Relaxed structures from a DFT study of cyclo[CH(SiH)CHCHCHCH] adsorbed on Si-terminated HfSi(210) (axes b < c < a)

They can include metastable forms and reference structures, such as a clean host or a free molecule. Learned potentials proposed many of the starting structures, and made any amorphous part.

A slab (C5H6Hf24Si25), relaxed in rev-vdW-DF2 with the first 20 atoms held:
60
Lattice="11.48 0 0 -4.7718 9.3161 0 0 0 22.5" pbc="T T F"
Si 0.788 1.233 6
Si 4.815 4.577 6
Si -1.598 5.891 6
Si 2.429 9.235 6
Hf 9.566 1.217 6.156
Hf 3.223 2.393 6.156
Hf 7.18 5.875 6.156
Hf 0.837 7.051 6.156
Hf 6.514 2.595 6.669
Hf 0.172 3.771 6.669
Hf 4.129 7.253 6.669
Hf -2.214 8.428 6.669
Si 4.923 0.411 6.825
Si 8.95 3.754 6.825
Si 2.537 5.069 6.825
Si 6.564 8.412 6.825
Si 2.329 3.303 8.543
Si 7.395 4.618 8.543
Si -0.057 7.961 8.543
Si 5.009 9.276 8.543
Hf 0.739 1.109 8.763
Hf 4.687 4.62 8.752
Hf -1.653 5.771 8.761
Hf 2.297 9.279 8.751
Hf 4.036 1.338 9.207
Hf 1.645 5.993 9.232
Hf 9.176 2.482 9.253
Si 0.074 3.76 9.345
Hf 6.79 7.147 9.257
Si 6.46 2.527 9.38
Si 4.061 7.19 9.352
Si -2.319 8.423 9.389
Hf 2.228 3.385 11.17
Hf 7.384 4.541 11.194
Hf -0.145 7.972 11.197
Hf 4.99 9.19 11.191
Si -0.141 2.077 11.332
Si 4.974 3.381 11.316
Si 2.575 7.98 11.297
Si -2.542 6.74 11.353
Hf -0.79 4.749 11.624
Hf 4.344 5.917 11.626
Hf 6.731 1.246 11.729
Hf 1.588 0.087 11.763
Si 3.925 1.324 11.879
Si 9.052 2.55 12.072
Si 1.613 5.854 12.054
Si 6.646 7.189 12.077
Si 0.108 9.229 13.486
H 6.208 0.794 13.787
H 0.397 0.832 14.228
C 1.468 0.889 14.448
H -2.714 8.074 14.462
C -2.448 9.128 14.55
C 2.18 2.098 14.82
H 1.758 3.103 14.786
C 3.662 0.31 14.994
C 3.455 1.766 15.177
H 4.241 2.455 15.484
H -0.685 9.084 15.855

A slab (C5H6Hf24Si25), relaxed in rev-vdW-DF2 with the first 20 atoms held:
60
Lattice="11.48 0 0 -4.7718 9.3161 0 0 0 22.5" pbc="T T F"
Si 0.788 1.233 6
Si 4.815 4.577 6
Si -1.598 5.891 6
Si 2.429 9.235 6
Hf 9.566 1.217 6.156
Hf 3.223 2.393 6.156
Hf 7.18 5.875 6.156
Hf 0.837 7.051 6.156
Hf 6.514 2.595 6.669
Hf 0.172 3.771 6.669
Hf 4.129 7.253 6.669
Hf -2.214 8.428 6.669
Si 4.923 0.411 6.825
Si 8.95 3.754 6.825
Si 2.537 5.069 6.825
Si 6.564 8.412 6.825
Si 2.329 3.303 8.543
Si 7.395 4.618 8.543
Si -0.057 7.961 8.543
Si 5.009 9.276 8.543
Hf 0.739 1.105 8.757
Hf 4.686 4.615 8.765
Hf -1.642 5.766 8.756
Hf 2.302 9.267 8.755
Hf 4.027 1.344 9.247
Hf 9.179 2.49 9.241
Hf 1.642 5.994 9.241
Hf 6.797 7.151 9.226
Si 0.076 3.755 9.346
Si 6.452 2.526 9.35
Si 4.062 7.172 9.399
Si -2.304 8.43 9.372
Hf 2.239 3.346 11.184
Hf 7.406 4.497 11.171
Hf -0.132 8.005 11.185
Hf 4.962 9.19 11.199
Si -0.142 2.084 11.297
Si -2.473 6.723 11.313
Si 2.553 7.976 11.348
Si 4.955 3.343 11.359
Hf 6.746 1.249 11.624
Hf -0.793 4.725 11.627
Hf 1.595 0.075 11.734
Hf 4.346 5.915 11.79
Si 6.726 7.091 11.902
Si 4.005 1.204 12.066
Si 9.046 2.552 12.056
Si 1.573 5.859 12.051
Si 6.14 8.772 13.473
H 0.911 0.032 13.785
H 3.929 4.938 14.294
H 6.481 5.663 14.519
C 4.287 5.955 14.491
C 5.617 6.311 14.641
H 2.375 7.066 14.966
C 3.464 7.062 14.972
C 5.689 7.712 15.109
C 4.274 8.072 15.387
H 3.955 9.047 15.752
H 6.462 7.947 15.855

A slab (C5H6Hf24Si25), relaxed in rev-vdW-DF2 with the first 20 atoms held:
60
Lattice="11.48 0 0 -4.7718 9.3161 0 0 0 22.5" pbc="T T F"
Si 0.788 1.233 6
Si 4.815 4.577 6
Si -1.598 5.891 6
Si 2.429 9.235 6
Hf 9.566 1.217 6.156
Hf 3.223 2.393 6.156
Hf 7.18 5.875 6.156
Hf 0.837 7.051 6.156
Hf 6.514 2.595 6.669
Hf 0.172 3.771 6.669
Hf 4.129 7.253 6.669
Hf -2.214 8.428 6.669
Si 4.923 0.411 6.825
Si 8.95 3.754 6.825
Si 2.537 5.069 6.825
Si 6.564 8.412 6.825
Si 2.329 3.303 8.543
Si 7.395 4.618 8.543
Si -0.057 7.961 8.543
Si 5.009 9.276 8.543
Hf 0.742 1.107 8.762
Hf 4.692 4.606 8.759
Hf -1.649 5.764 8.758
Hf 2.302 9.271 8.75
Hf 4.032 1.336 9.247
Hf 9.181 2.493 9.213
Hf 1.646 6.001 9.239
Hf 6.798 7.143 9.242
Si 4.071 7.181 9.349
Si -2.306 8.414 9.347
Si 6.453 2.516 9.396
Si 0.08 3.772 9.37
Hf 2.254 3.34 11.183
Hf 7.357 4.524 11.221
Hf -0.144 7.992 11.179
Hf 5.011 9.154 11.183
Si -0.1 2.066 11.329
Si -2.529 6.731 11.33
Si 2.568 7.976 11.313
Si 4.949 3.31 11.35
Hf 1.595 0.07 11.629
Hf 4.36 5.896 11.617
Hf -0.786 4.738 11.724
Hf 6.727 1.219 11.762
Si 9.078 2.43 11.874
Si 6.661 7.203 12.048
Si 3.97 1.193 12.07
Si 1.624 5.862 12.071
H 7.452 4.591 13.303
Si 8.9 4.024 13.633
H 1.658 9.29 14.118
C 7.188 0.726 14.368
H 6.003 2.595 14.409
C 6.959 2.08 14.514
H 4.245 8.766 14.725
C 8.553 0.435 14.77
C 8.203 2.722 15.008
C 9.145 1.593 15.185
H 10.173 1.704 15.529
H 8.057 3.376 15.884

A slab (C5H6Hf24Si25), relaxed in rev-vdW-DF2 with the first 20 atoms held:
60
Lattice="11.48 0 0 -4.7718 9.3161 0 0 0 22.5" pbc="T T F"
Si 0.788 1.233 6
Si 4.815 4.577 6
Si -1.598 5.891 6
Si 2.429 9.235 6
Hf 9.566 1.217 6.156
Hf 3.223 2.393 6.156
Hf 7.18 5.875 6.156
Hf 0.837 7.051 6.156
Hf 6.514 2.595 6.669
Hf 0.172 3.771 6.669
Hf 4.129 7.253 6.669
Hf -2.214 8.428 6.669
Si 4.923 0.411 6.825
Si 8.95 3.754 6.825
Si 2.537 5.069 6.825
Si 6.564 8.412 6.825
Si 2.329 3.303 8.543
Si 7.395 4.618 8.543
Si -0.057 7.961 8.543
Si 5.009 9.276 8.543
Hf -1.655 5.772 8.748
Hf 0.733 1.115 8.751
Hf 4.689 4.608 8.756
Hf 2.302 9.285 8.767
Hf 4.029 1.343 9.233
Hf 9.174 2.494 9.24
Hf 1.643 5.998 9.232
Hf 6.796 7.13 9.24
Si 0.07 3.765 9.338
Si -2.316 8.42 9.343
Si 6.45 2.525 9.413
Si 4.075 7.181 9.376
Hf 2.229 3.351 11.17
Hf 7.349 4.552 11.195
Hf -0.189 7.995 11.187
Hf 4.979 9.213 11.199
Si -0.152 2.099 11.342
Si -2.544 6.737 11.334
Si 2.479 7.983 11.255
Si 4.936 3.327 11.366
Hf 1.565 0.081 11.617
Hf -0.818 4.749 11.605
Hf 4.325 5.911 11.702
Hf 6.734 1.238 11.79
Si 3.928 1.21 12.002
Si 9.036 2.595 12.012
Si 1.55 5.837 12.029
Si 6.679 7.196 12.049
Si 3.921 8.259 13.295
H 4.046 6.664 13.621
C 5.719 0.887 14.543
C 7.101 0.87 14.532
H 5.103 1.784 14.525
H 7.753 1.74 14.599
H -0.596 8.575 14.798
C 2.783 8.778 14.791
C 0.456 8.857 14.781
C 1.518 8.021 14.955
H 1.474 6.948 15.131
H 3.467 8.697 15.657
